{"compound": "SnSi₃O₈", "space_group": "Immm", "method": "HSE06@PBE", "calculated band-gap energy [eV]": 5.7}
{"compound": "3C-SiC", "method": "DFT-PBE", "calculated band-gap energy [eV]": 1.4, "experiment": "band gap 2.39 eV (3C, 298 K)"}
{"compound": "PbSn₂O₃", "space_group": "P2₁/m", "method": "HSE06@PBE", "calculated band-gap energy [eV]": 1.2}
{"compound": "NaBeAs", "space_group": "P63/mmc", "system": "(11-20) surface, 9.6 Å film", "method": "SCAN", "remark": "doubtful: it includes the strain energy of another functional's geometry", "surface energy σ [J m⁻²]": 0.9}